With r²SCAN+rVV10, we obtain for (1-ethyl-1,4-cyclohexadiene)(ethylbenzene)ruthenium adsorbed on clean copper (111) surface (1.48 nm² cell) a shortest distance from the molecule's H to the surface's Cu of 1.99 Å and a net Bader charge of the adsorbed molecule of 0.04 e.